Computed values

We ran DFT (r2SCAN) on a (001)-oriented surface of CoGa2N3 (P-4m2) and found that its surface energy per unit area is 1.8 J/m². We ran DFT (r2SCAN) on a (130)-oriented surface of Li6TlSn8Br24 (C2) and found that its surface energy per unit area is 0.1 J/m². When the (101) surface of Ca4ScSn3 (I4/mcm) is calculated with DFT (r2SCAN), the surface energy per unit area is 0.9 J/m². When a (021)-oriented surface of CaAg3F6 (Cmmm) is calculated with DFT (r2SCAN), the surface energy per unit area is 0.3 J/m². When a (100)-oriented surface of Co2Ni3Be4Si2 (Immm) is calculated with DFT (r2SCAN), the surface energy per unit area is 2.2 J/m². When a (01-2)-oriented surface of Al2GeO5 (P-1) is calculated with DFT (r2SCAN), the surface energy per unit area is 1.4 J/m². We ran r2SCAN+rVV10 on a (10-10)-oriented surface of Sr3Ca3RhPd2 (P-62m) and found that its surface energy per unit area is 0.6 J/m². When the (310) surface of CsRb3Cd4Cl12 (Im-3) is calculated with r2SCAN+rVV10 (remark: perhaps lowered by a distortion), the surface energy per unit area is 0.4 J/m².